r2SCAN gives interstitial C in Ru2Al3 (I4/mmm) (most stable site, C next to 2 Al and 4 Ru) a C LVM energy (lowest of 3 modes, fixed host) of 67 meV, a second-lowest of the three local vibrational mode energies of C (host atoms fixed) of 68 meV and a ħω_max of the three C modes (fixed host) of 95 meV.